DFT results

optB88-vdW run on C2Si3 [Imm2] (remark: doubtful: it relaxed to a cell whose proportions differ from the given one's by over 8%) finished: average DOS within approximately ±0.2 eV of the Fermi level = 0.111 states/eV per atom
DFT (LDA) run on Co2PF [R-3m], at 4 GPa finished: average DOS within approximately ±0.2 eV of the Fermi level = 0.675 states/eV per atom, average Fermi velocity = 2.751 10⁵ m/s
DFT (LDA) run on CaCr2PAs [P3m1], pressure: 4 GPa finished: average DOS within approximately ±0.2 eV of the Fermi level = 0.900 states/eV per atom, spin polarization ratio near the Fermi energy = 48.87 %, maximum local spin moment = 0.763 μ_B
DFT-PBEsol run on La2AlNiO6 [P4/mmm], +1% isotropic strain within the (001) plane (remark: doubtful) finished: average DOS within approximately ±0.2 eV of the Fermi level = 0.098 states/eV per atom, spin polarization ratio near the Fermi energy = 0.42 %, maximum local spin moment = 0.143 μ_B
DFT-PBE run on vanadium(IV) sulfide (VS2) [P-3m1], at the lattice parameters of HfS2 finished: average DOS within approximately ±0.2 eV of the Fermi level = 0.935 states/eV per atom, average Fermi velocity = 1.399 10⁵ m/s, spin polarization ratio near the Fermi energy = 89.80 %, maximum local spin moment = 1.188 μ_B
DFT-PBEsol run on PtPdSi2 [Pmc21] finished: average DOS within approximately ±0.2 eV of the Fermi level = 0.255 states/eV per atom
DFT-PBE run on Ag2CoSn [Pm] finished: average DOS within approximately ±0.2 eV of the Fermi level = 0.796 states/eV per atom, spin polarization ratio near the Fermi energy = -58.70 %, maximum local spin moment = 1.479 μ_B
rSCAN run on PdNi [C2/m] finished: average DOS within approximately ±0.2 eV of the Fermi level = 1.297 states/eV per atom, average Fermi velocity = 2.641 10⁵ m/s, spin polarization ratio near the Fermi energy = -80.68 %, maximum local spin moment = 0.923 μ_B
DFT (LDA) run on MnNiSSe [Pmc21], +0.5% uniaxial strain along [100] finished: average DOS within approximately ±0.2 eV of the Fermi level = 0.424 states/eV per atom, spin polarization ratio near the Fermi energy = 77.79 %, maximum local spin moment = 3.612 μ_B
DFT-PBEsol run on ZrHf3Si2Ge2 [Pmm2] finished: average DOS within approximately ±0.2 eV of the Fermi level = 0.421 states/eV per atom
LDA (VWN) run on PtAl4 [Ccce] finished: average DOS within approximately ±0.2 eV of the Fermi level = 0.384 states/eV per atom
DFT-PBEsol run on Pt2Ag2AlAs [P4mm], +1% biaxial strain in the (100) plane finished: average DOS within approximately ±0.2 eV of the Fermi level = 0.546 states/eV per atom, elastic strain energy = 1.002 meV atom⁻¹, average in-plane normal stress (+ tensile, − compressive) = 1.019 GPa